Computed values

- ZrSi2 (Cmcm), Cu migration by the vacancy mechanism, on Si's site, paired with a vacancy of Si, axes c < a < b: PBEsol on r2SCAN geometries (remark: not checked against measurements) binding energy of the solute–vacancy pair (positive values mean binding) -0.24 eV
- RhAl (Pm-3m), tungsten diffusion by exchange with a vacancy, on the Al sublattice, in a pair with one Al vacancy: r2SCAN (remark: not checked against measurements) binding energy of the solute–vacancy pair (positive values mean binding) 0.33 eV
- Ru$_2$Al$_3$ (I4/mmm), lanthanum diffusion by exchange with a vacancy, on the Ru sublattice, in a pair with one Ru vacancy: r2SCAN (remark: not checked against measurements) binding energy of the solute–vacancy pair (positive values mean binding) 1.76 eV
- VN (P-6m2), iridium diffusion by exchange with a vacancy, on the N sublattice, in a pair with one N vacancy: PBEsol on r2SCAN geometries (remark: not checked against measurements; may not be converged with the cell's size; the host rearranges differently round the pair and the lone vacancy) binding energy of the solute–vacancy pair (positive values mean binding) 1.60 eV
- Pd$_2$Si (P-62m), iron diffusion by exchange with a vacancy, on the Pd sublattice, in a pair with one Pd vacancy: PBEsol on r2SCAN geometries (remark: not checked against measurements) binding energy of the solute–vacancy pair (positive values mean binding) 0.06 eV
- Ni$_2$Al$_3$ (P-3m1), hafnium diffusion by exchange with a vacancy, Hf substituting for Ni together with an Ni vacancy as the initial state, whose lowest-energy solute-vacancy complex places Hf on an Al site: r2SCAN (remark: not checked against measurements; may not be converged with the cell's size; the host rearranges differently round the pair and the lone vacancy) binding energy of the solute–vacancy pair (positive values mean binding) 1.84 eV
- HfC (Fm-3m), germanium diffusion by exchange with a vacancy, on the C sublattice, in a pair with one C vacancy: PBEsol on r2SCAN geometries (remark: not checked against measurements) binding energy of the solute–vacancy pair (positive values mean binding) 0.13 eV
- Ti$_2$N (P4$_2$/mnm), niobium diffusion by exchange with a vacancy, on the Ti sublattice, in a pair with one Ti vacancy: RPBE on r2SCAN geometries (remark: not checked against measurements) binding energy of the solute–vacancy pair (positive values mean binding) 0.16 eV
- NbAl3 (I4/mmm), Cu migration by the vacancy mechanism, on Al's site, paired with a vacancy of Al: PBEsol on r2SCAN geometries (remark: not checked against measurements) binding energy of the solute–vacancy pair (positive values mean binding) -0.16 eV
- Mo$_3$Al (Pm-3n), gold diffusion by exchange with a vacancy, on the Mo sublattice, in a pair with one Mo vacancy: PBEsol on r2SCAN geometries (remark: not checked against measurements) binding energy of the solute–vacancy pair (positive values mean binding) 1.41 eV
- TiN (Fm-3m), Cd migration by the vacancy mechanism, on Ti's site, paired with a vacancy of Ti: optB86b-vdW on r2SCAN geometries (remark: not checked against measurements) binding energy of the solute–vacancy pair (positive values mean binding) 0.03 eV
- IrAl (Pm-3m), gold diffusion by exchange with a vacancy, on the Al sublattice, in a pair with one Al vacancy: optB86b-vdW on r2SCAN geometries (remark: not checked against measurements; may not be converged with the cell's size) binding energy of the solute–vacancy pair (positive values mean binding) -0.21 eV
- MoN (Pnma), gold diffusion by exchange with a vacancy, substituting for Mo, with an Mo vacancy partner, cell setting b < c < a: r2SCAN (remark: not checked against measurements; the perfect host can distort, which makes this less sure; a structure wasn't relaxed in its final electronic state) binding energy of the solute–vacancy pair (positive values mean binding) 1.26 eV
- ZrB$_2$ (P6/mmm), silicon diffusion by exchange with a vacancy, on the Zr sublattice, in a pair with one Zr vacancy: RPBE on r2SCAN geometries (remark: not checked against measurements; may not be converged with the cell's size) binding energy of the solute–vacancy pair (positive values mean binding) 0.98 eV
- RhSi (Pnma), lithium diffusion by exchange with a vacancy, Si-site species + V_Si pair, cell setting with b < a < c: r2SCAN (remark: not checked against measurements) binding energy of the solute–vacancy pair (positive values mean binding) 0.20 eV
- RuSi (Pm-3m), tin diffusion by exchange with a vacancy, on the Si sublattice, in a pair with one Si vacancy: optB86b-vdW on r2SCAN geometries (remark: not checked against measurements) binding energy of the solute–vacancy pair (positive values mean binding) 0.35 eV